Computed values

crystal  system  method  remark  shortest edge of the pseudocubic cell [Å]  middle edge of the pseudocubic cell [Å]  longest edge of the pseudocubic cell [Å]
polar orthorhombic (Pca21) ZrO2 with Y on 6.25% of the cation sites and compensating vacancies on 1.56% of the O sites  clamped to the polar phase's (001) plane at +2% biaxial strain, in its own lowest orientation, one quasi-random Zr30Y2O63 cell  DFT-PBEsol  not checked against measurements  5.005  5.167  5.371
antipolar orthorhombic (Pbca) ZrO2 doped with 6.25 cat.% Al, charge-compensated by oxygen vacancies on 1.56% of the O sites  Zr30Al2O63 SQS supercell, one configuration, matched to the polar phase's (001) plane at 0% biaxial strain, own lowest-energy orientation  DFT-PBEsol  not checked against measurements  5.010  5.033  5.241
tetragonal P42/nmc phase of ZrO2 with La (3.12% of cation sites) and Al (3.12% of cation sites), charge-balanced by vacancies on 1.56% of the O sublattice  unstressed, disorder represented by a single Zr30LaAlO63 quasirandom cell  DFT-PBEsol  not checked against measurements  5.083  5.087  5.173
tetragonal (P42/nmc) ZrO2 with Y on 6.25% of the cation sites, compensating vacancies on 1.56% of the O sites and uncompensated vacancies on 3.12% of the O sites  stress-free, one quasi-random Zr30Y2O61 cell  DFT-PBEsol  not checked against measurements  5.078  5.089  5.147